Simulation summary

Within r2SCAN+rVV10, C8H10Br2Cl4N6O2Pd (P-1) is found to have a density-of-states mass of conduction electrons of 19 m_e, a N$_c$ at 300 K of 2.1e+21 cm^-3, an E$_{CB2}$ − E$_{CB1}$ of 0.76 eV, an effective hole mass of 10 m_e, a m$_{dh}$* of 10 m_e and a valence band effective density of states N$_v$ at 300 K of 8.1e+20 cm^-3.
Within r2SCAN+U, FeTiV$_4$O$_{12}$ (C2) is found to have a distance between the nearest vanadium and oxygen atoms of 1.68 Å, a distance between the nearest titanium and oxygen atoms of 1.90 Å and a distance between the nearest iron and oxygen atoms of 2.09 Å.